Simulation summary

r2SCAN gives Heusler TiCo₂Al (space group Fm3̄m, no. 225) a volume of 12 Å³ per atom.

SevenNet-l3i5 (machine-learned potential) predicts that sodium bismuth tetrafluoride (space group I4₁/amd, no. 141) has a volume of 15 Å³ per atom.

optB88-vdW gives Sc₂SeS (space group R3̄m, no. 166) a volume of 19 Å³ per atom.

r2SCAN gives Pd7Fe (space group Fm-3m) a volume of 15 Å³ per atom.

SevenNet-0 (machine-learned potential) gives ZrSiC₂ (space group R3m, no. 160) a volume of 13 Å³ per atom.

LDA gives Y₂CuTe (space group R3m, no. 160) a volume of 25 Å³ per atom.

PBEsol gives V₆N (space group P3̄1m, no. 162) a volume of 12 Å³ per atom.

r2SCAN gives CsSeO₄ (space group P1̄, no. 2) a volume of 20 Å³ per atom.

HSE06 gives Hf₃N (space group R3̄c, no. 167) a volume of 17 Å³ per atom.

PET-MAD-S 1.6+D3(BJ) (machine-learned potential) gives HfRuBr₆ (space group P3̄1m, no. 162) a volume of 28 Å³ per atom.

PBEsol predicts that RhCu₂In (space group P4/mmm, no. 123) has a volume of 14 Å³ per atom.

LAK predicts that BaPdO₃ (space group P6₃/mmc, no. 194) has a volume of 15 Å³ per atom.

r2SCAN predicts that PtIr (space group Pmmn, no. 59) has a volume of 15 Å³ per atom.

Stillinger-Weber (force field) predicts that Zn2Hg2SSe3 (space group P3m1) has a volume of 25 Å³ per atom.

HSE06 predicts that MgCdSSe (space group R3m, no. 160) has a volume of 26 Å³ per atom.

PET-OMAD-S (machine-learned potential) predicts that Sr₄SSe₃ (space group P4/mmm, no. 123) has a volume of 29 Å³ per atom.